Computed values

* Ba₃O₄Pb [Amm2]: rSCAN (remark: doubtful: it includes the strain energy of another functional's geometry) energy of mixing from PbO and BaO in the Pbcm structure -28.25 meV/atom